Simulation summary

1. [Ru(C2H5O7P2)(OH)(H2O)2](aq), octahedral, triplet, ligand bound by 1 alcohol O and 2 phosphoryl O, protonated at phosphoryl O ×2; ligand, in any protonation state: 1-hydroxyethane-1,1-diphosphonate: B3LYP-D4/C-PCM with 12 explicit outer waters average ruthenium–alcohol O bond length 1.946 Å, ⟨r(Ru–O_phosphoryl)⟩ 2.042 Å, mean bond length ⟨Ru–OH⟩ 1.892 Å, average ruthenium–water bond length 2.058 Å, number of H-bonds donated by the solute to the outer waters 6, number of H-bonds accepted from outer-shell waters 6